Q: What does PBEsol ΔSCF on r2SCAN+rVV10 geometries give for a surface Ti atom (bonded to 8 Si, and to F of the adsorbate; 0.1 Å above the adsorbate-free surface's top heavy atom; one of 3 alike) beside reacted ClF3 (split into Cl (on Ti) and 3 × F (on Ti)) on bare C54-TiSi2(001) (coverage 0.64 per nm²) (remark: its lab check passed, but had no case like this; the thin slab distorts; the surface is metastable, as it has a lower form; other products may be lower)?
A: The Ti 2p3/2 binding energy shift relative to the substrate peak is 1.11 eV.

Q: What does r2SCAN ΔSCF on r2SCAN+rVV10 geometries give for a surface Ti atom (bonded to 5 N, and to N of the adsorbate; 0.1 Å below the adsorbate-free surface's top heavy atom) beside intact adsorbed HNMe2 on clean TiN(100) (0.86 nm⁻² coverage) (remark: its lab check passed, but had no case like this)?
A: The Ti 2p3/2 binding energy shift relative to the substrate peak is 0.17 eV, the Ti 2p3/2 initial-state shift vs. the substrate line is 0.26 eV and the screening component of the substrate-referenced titanium 2p3/2 binding-energy shift is -0.09 eV.